DFT results

1. YCuSe2 (P3m1): HSE06 lattice constant a 4.093 Å, lattice constant c 6.459 Å, density 5.499 g/cm³, mean distance to the nearest neighbour 2.542 Å [experiment: YCuSe2 (trigonal, P-3): density = 5.57 g/cm³ (X-ray)]
2. trigonal Tl<sub>2</sub>Ga<sub>2</sub>S<sub>3</sub>Te (No. 156), P = 1 GPa: r2SCAN+D3(BJ) lattice constant a 3.874 Å, lattice constant c 15.99 Å, density 6.165 g/cm³, mean distance to the nearest neighbour 2.541 Å, shortest distance from Ga to its first shell of neighbours 2.420 Å, longest distance from Ga to its first shell of neighbours 2.610 Å
3. monoclinic BaSrF<sub>2</sub> (No. 12): r²SCAN lattice constant a 7.705 Å, lattice constant b 4.451 Å, lattice constant c 7.104 Å, density 3.844 g/cm³, mean distance to the nearest neighbour 2.503 Å, mean distance from Ba to its 6 nearest neighbours 2.716 Å
4. monoclinic RaS<sub>2</sub> (No. 15), +1.6% equibiaxial strain in (001): HSE06 lattice constant a 9.651 Å, lattice constant b 4.988 Å, lattice constant c 9.244 Å, density 4.934 g/cm³, mean distance to the nearest neighbour 2.494 Å, shortest distance from S to its first shell of neighbours 2.108 Å
5. antifluorite Li<sub>2</sub>O: HSE06 lattice constant a 4.566 Å, density 2.085 g/cm³, mean distance to the nearest neighbour 1.977 Å, mean distance from Li to its 4 nearest neighbours 1.977 Å [experiment: a = 4.628 Å (antifluorite), density = 2 g/cm³ (293 K)]
6. orthorhombic HRhS<sub>2</sub> (No. 31), -2% equibiaxial strain in (010): HSE06+D3 lattice constant a 3.455 Å, lattice constant b 7.992 Å, lattice constant c 4.497 Å, density 4.494 g/cm³, mean distance to the nearest neighbour 1.822 Å, shortest distance from Rh to its first shell of neighbours 2.303 Å
7. orthorhombic B<sub>5</sub>N<sub>4</sub>Sb (No. 44): r²SCAN (remark: doubtful: two programs disagree under PBEsol) lattice constant a 2.638 Å
8. half-Heusler TiCoAs, P = 8 GPa: r²SCAN lattice constant a 5.492 Å, density 7.287 g/cm³, mean distance to the nearest neighbour 2.378 Å, shortest distance from Co to its first shell of neighbours 2.378 Å, longest distance from Co to its first shell of neighbours 2.378 Å, change in volume -4.034 %
9. monoclinic Na<sub>4</sub>AuIBrCl (No. 10), +0.8% [001] uniaxial strain: r²SCAN lattice constant a 7.263 Å, lattice constant b 4.223 Å, lattice constant c 7.514 Å, density 4.057 g/cm³, mean distance to the nearest neighbour 2.941 Å, shortest distance from Au to its first shell of neighbours 3.032 Å
10. rhombohedral Hg<sub>7</sub>S<sub>2</sub>Se<sub>2</sub>Te<sub>3</sub> (No. 160): PBEsol lattice constant a 4.399 Å, lattice constant c 75.61 Å, density 7.899 g/cm³, mean distance to the nearest neighbour 2.648 Å
11. orthorhombic La<sub>6</sub>Cu<sub>3</sub>Ni (No. 38): r²SCAN lattice constant a 5.143 Å, lattice constant b 5.145 Å, lattice constant c 20.23 Å, density 6.719 g/cm³, mean distance to the nearest neighbour 3.064 Å, shortest distance from Ni to its first shell of neighbours 3.021 Å
12. FeCo2Pt (P4/mmm): r²SCAN lattice constant a 3.659 Å, lattice constant c 3.714 Å, density 12.32 g/cm³, mean distance to the nearest neighbour 2.587 Å